First-principles data

gas-phase reaction WO2F2 + SiH4 → WO2HF + SiH3F by transition-state theory on CCSD(T)//PBE0-D3(BJ) (remark: not checked against measurements) → log10(k′/s⁻¹), with k′ the pseudo-first-order rate constant at 100 Pa co-reactant and 200 °C -4.3, log10(k′/s⁻¹), with k′ the pseudo-first-order rate constant at 100 Pa co-reactant and 300 °C -3.1, log10(k′/s⁻¹), with k′ the pseudo-first-order rate constant at 100 Pa co-reactant and 400 °C -2.2
gas-phase reaction AlMe2Cl + HF → AlMeFCl + CH4 by transition-state theory on ωB97M-V//PBE0-D3(BJ) (remark: not checked against measurements; the reactants first form a complex; the barrier from the reactants' complex may be much higher) → log10(k′/s⁻¹), with k′ the pseudo-first-order rate constant at 100 Pa co-reactant and 200 °C 5.0, log10(k′/s⁻¹), with k′ the pseudo-first-order rate constant at 100 Pa co-reactant and 300 °C 4.6, log10(k′/s⁻¹), with k′ the pseudo-first-order rate constant at 100 Pa co-reactant and 400 °C 4.4
gas-phase reaction Te(iPr)2 + HF → Te(iPr)F + C3H8 by transition-state theory on ωB97M(2)//PBE0-D3(BJ) (remark: not checked against measurements; the barrier from the reactants' complex may be much higher) → log10(k′/s⁻¹), with k′ the pseudo-first-order rate constant at 100 Pa co-reactant and 200 °C -20.7, log10(k′/s⁻¹), with k′ the pseudo-first-order rate constant at 100 Pa co-reactant and 300 °C -16.5, log10(k′/s⁻¹), with k′ the pseudo-first-order rate constant at 100 Pa co-reactant and 400 °C -13.5
gas-phase reaction BiMe3 + HF → BiMe2F + CH4 by transition-state theory on ωB97M(2)//PBE0-D3(BJ) (remark: not checked against measurements; the barrier from the reactants' complex may be much higher) → log10(k′/s⁻¹), with k′ the pseudo-first-order rate constant at 100 Pa co-reactant and 200 °C -8.3, log10(k′/s⁻¹), with k′ the pseudo-first-order rate constant at 100 Pa co-reactant and 300 °C -6.2, log10(k′/s⁻¹), with k′ the pseudo-first-order rate constant at 100 Pa co-reactant and 400 °C -4.8
the gas-phase reaction Ge(hmds)2 + H2O → Ge(hmds)(OH) + SiMe3(NHSiMe3), hmds: bis(trimethylsilyl)amido by transition-state theory on ωB97M-V//PBE0-D3(BJ) (remark: not checked against measurements; the barrier from the reactants' complex may be much higher) → log10(k′/s⁻¹), with k′ the pseudo-first-order rate constant at 100 Pa co-reactant and 200 °C -0.1, log10(k′/s⁻¹), with k′ the pseudo-first-order rate constant at 100 Pa co-reactant and 300 °C 0.2, log10(k′/s⁻¹), with k′ the pseudo-first-order rate constant at 100 Pa co-reactant and 400 °C 0.5
the gas-phase reaction BF3 + H2O → BF2(OH) + HF by transition-state theory on CCSD(T)//PBE0-D3(BJ) (remark: not checked against measurements; the barrier from the reactants' complex may be much higher) → log10(k′/s⁻¹), with k′ the pseudo-first-order rate constant at 100 Pa co-reactant and 200 °C -5.3, log10(k′/s⁻¹), with k′ the pseudo-first-order rate constant at 100 Pa co-reactant and 300 °C -3.8, log10(k′/s⁻¹), with k′ the pseudo-first-order rate constant at 100 Pa co-reactant and 400 °C -2.8
gas-phase reaction SiH2I2 + H2O → SiH2I(OH) + HI by transition-state theory on r²SCAN-D4//PBE0-D3(BJ) (remark: not checked against measurements; the barrier from the reactants' complex may be much higher) → log10(k′/s⁻¹), with k′ the pseudo-first-order rate constant at 100 Pa co-reactant and 200 °C -1.5, log10(k′/s⁻¹), with k′ the pseudo-first-order rate constant at 100 Pa co-reactant and 300 °C -0.8, log10(k′/s⁻¹), with k′ the pseudo-first-order rate constant at 100 Pa co-reactant and 400 °C -0.3
gas-phase reaction CoCp2 + H2O → CoCp(OH) + CpH by transition-state theory on r²SCAN-D4//PBE0-D3(BJ) (remark: not checked against measurements; the saddle lies below the separated products; a ground state's spin is unsure; the products need a change of spin; the barrier from the reactants' complex may be much higher) → log10(k′/s⁻¹), with k′ the pseudo-first-order rate constant at 100 Pa co-reactant and 200 °C -8.0, log10(k′/s⁻¹), with k′ the pseudo-first-order rate constant at 100 Pa co-reactant and 300 °C -6.1, log10(k′/s⁻¹), with k′ the pseudo-first-order rate constant at 100 Pa co-reactant and 400 °C -4.7